DFT results

At the Meep, on r2SCAN with the gap of HSE06 level, BaRuO4 (space group I41/a) shows a WGP ER (λ = 248 nm) of 19.2 dB and a TM transmittance of the wire-grid polarizer at 248 nm of 52 %. According to HSE06, cubic antiperovskite Mg3AsN has a computed minimum vertical gap between the valence and conduction bands of 2.31 eV. At the r²SCAN level, Zr2Ga (space group I4/mcm) shows a magnetic moment per atom of 0.00 μ_B/atom. According to HSE06 fit to orders, NiMnSc2O6 (space group P21/c) (transition: Curie) has a Curie–Weiss temperature ΘCW from a spin-model fit to HSE06 energies of magnetic orders of 14 K. Measurements on CdTe (F-43m) find a band gap of 1.5 eV (zinc blende) and a density of 5.9 g/cm³ (298 K). At the r2SCANh level, zinc blende cadmium telluride (space group F-43m) shows a computed minimum vertical gap between the valence and conduction bands of 1.65 eV and a ρ of 5.66 g/cm^3. At the r²SCAN level, La3Cu3Sb4 (space group I-43d) shows a ρ of 7.52 g/cm^3, an energy above the lowest-energy combination of other phases of -5 meV/atom and a cohesive energy of 4.32 eV/atom. At the r²SCAN level, Zr2GeTe (space group P63/mmc) shows a ΔHf of -1.01 eV/atom. At the r2SCAN+U level, K2NaMnO4 (space group Fddd) (remark: the magnetic order is undecided) shows a largest site-resolved magnetic moment of 1.54 μ_B, a Js of 0.00 T and an energy of the lowest non-ferromagnetic order relative to the ferromagnetic state of 0.0 meV per magnetic atom.